First-principles data

Task: estimate the PBE+D3(BJ) result for a free-standing 2D crystal of MoS2 (bilayer, parallel stacking, S above a hollow site) (remark: doubtful).
Answer: ionisation energy 5.4 eV

Q: What does r2SCAN give for ordered Ti0.5Zr0.5N (space group P-6m2, No. 187) (remark: doubtful: it includes the strain energy of another functional's geometry)?
A: The ΔH_f is -1.8 eV/atom.

Q: What does PBE give for ordered TaTiSi1.5Ge0.5 (space group Pmm2, No. 25) (2/2 SL) (remark: doubtful: it includes the strain energy of another functional's geometry)?
A: The ΔH_f is -0.4 eV/atom.

Q: What does r2SCAN give for MoSSe2TeV (space group P3m1, No. 156) (2/2 SL)?
A: The density of electronic states g(E) within roughly 0.4 eV on either side of the Fermi level is 0.235 states/eV per atom, the spin polarization near the Fermi level is -4.01 % and the largest local magnetic moment (spin contribution) is 1.205 μ_B.

Q: What does PET-OMat-S (machine-learned potential) give for LiRbS (space group P4/nmm, No. 129)?
A: The ΔH_f is -1.2 eV/atom.

Q: What does PET-OMat-S (machine-learned potential) give for Ga3AlP2SbAs (space group Pm) (2 + 2 superlattice)?
A: The Debye temperature from elastic wave velocities is 341.3 K.

Q: What does PET-OMat-S (machine-learned potential) give for IrMo2Nb2PtW2 (space group P1, No. 1) (2/2 SL)?
A: The Debye temperature from elastic wave velocities is 338.1 K.

Task: estimate the LDA result for a free-standing 2D crystal of PtTe2 (remark: doubtful: it includes the strain energy of another functional's geometry).
Answer: ΔH_f -0.2 eV/atom

Q: What does HSE06 give for MoSSeTe2V (space group P3m1, No. 156) (1/1 SL)?
A: The largest local magnetic moment (spin contribution) is 1.167 μ_B.

Q: What does r2SCAN give for AuCu2PdSn4 (space group P2/m, No. 10) (1/1 SL)?
A: The density of electronic states g(E) within roughly 0.4 eV on either side of the Fermi level is 0.360 states/eV per atom.

Task: estimate the HSE06@PBE result for a free-standing 2D crystal of ordered In0.5Ga0.5S (parallel-stacked bilayer, S on top of S).
Answer: calculated minimum direct band gap 2.486 eV

Q: What does PBEsol give for SnGe3S4 (space group Pm)?
A: The ΔH_f is -0.3 eV/atom.